First-principles data

[the study of a defect (r²SCAN+rVV10, against HSE06's band edges, with one trapped carrier's self-interaction removed)] wurtzite CdTe, Cu-for-Cd substitution: defect's formation energy in mid-gap, under the growth that favours it = 0.29 eV
[the study of a defect (r²SCAN, against HSE06's band edges)] tetragonal Ca3 O8 Ta2 [I41/a], Ag interstitial defect: defect's formation energy in mid-gap, under the growth that favours it = 3.46 eV, interstitial's formation energy in mid-gap, from its element = 3.46 eV
[the study of a defect (r²SCAN, against HSE06's band edges, with one trapped carrier's self-interaction removed)] Pb8Zr5Ti3O24 [Pm], Sb on Ti's site: defect's formation energy in mid-gap, under the growth that favours it = -0.28 eV
[the study of a defect (r²SCAN, against HSE06's band edges)] cubic ordered ZnSe0.875S0.125 [F-43m], As-for-Se substitution: defect's formation energy in mid-gap, under the growth that favours it = 0.55 eV
[the study of a defect (r²SCAN, against HSE06's band edges, with one trapped carrier's self-interaction removed)] PX-phase PbTiO3, Y-for-Ti substitution: defect's formation energy in mid-gap, under the growth that favours it = 0.94 eV
[the study of a defect (r²SCAN, against HSE06's band edges, with one trapped carrier's self-interaction removed)] LiNbO3-type ZnTiO3 [R3c], Lu on Ti's site: defect's formation energy in mid-gap, under the growth that favours it = 0.81 eV
[the study of a defect (r²SCAN+rVV10, against HSE06's band edges)] monoclinic O8 Pb2 Ti3 [C2/m], Cu-for-Pb substitution: defect's formation energy in mid-gap, under the growth that favours it = 0.72 eV, defect's formation energy in mid-gap on its cheapest site, under the growth that favours it = 0.72 eV
[the study of a defect (r²SCAN+rVV10, against HSE06's band edges)] α-PtO2 [P-3m1], Al on Pt's site: defect's formation energy in mid-gap, under the growth that favours it = 0.78 eV